When the C–C complex (C_S–C_S) in tungstenite (tungsten disulfide) [P6_3/mmc] (2H polytype, at the measured lattice, charge -2, D3h symmetry, atom: the other of the defect's two C, with 1 C and 3 W as neighbours) is calculated with r²SCAN, the maximum eigenvalue of the atom's 3×3 on-site Hessian block (all other atoms frozen) is 22.8 eV/Å², the on-site IFC (intermediate axis, other atoms fixed) is 22.4 eV/Å² and the on-site force constant along the softest direction (all other atoms fixed) is 14.3 eV/Å².

We ran GGA-PBEsol on the band of the symmetric C-H stretch of CH3 bonded to N (5 modes per cell) at the reacting site after the step La-O-H* + Hf(NMe2)4 → La-O-Hf(NMe2)3* + HNMe2 (earlier: LaCp3 binds at O-H and loses Cp as CpH, then H2O replaces the grafted group's Cp with OH, releasing CpH (twice)) on α-cristobalite SiO2(101) with 4.9 single silanols per nm² (1.6 nm² cell) (remark: another conformer than in r2SCAN+rVV10; other bonds also changed, which the equation doesn't show; the product may have lower forms) and found that its average length of the bonds undergoing the stretching vibration is 1.112 Å.